Simulation summary

Q: What does transition-state theory on r2SCAN+rVV10 give for the reaction O-SiMe2(OMe)* + O3 → O-SiMe(OMe)(OOOMe)* (oxidant's insertion; following O-H* + SiMe2(OMe)2 → O-SiMe2(OMe)* + MeOH; the grafted Si is bonded to one O of the surface) on α-cristobalite SiO2(101) with single silanols (one OH per surface Si) at 4.9 per nm² (A = 1.63 nm² per surface cell) (remark: not checked against measurements; a lower path may exist; one determinant describes ozone poorly)?
A: The log10 of the surface reaction rate constant in s⁻¹, starting from the adsorbed state, at 300 °C is 3.4 and the log10 of the surface reaction rate constant in s⁻¹, starting from the adsorbed state, at 400 °C is 4.7.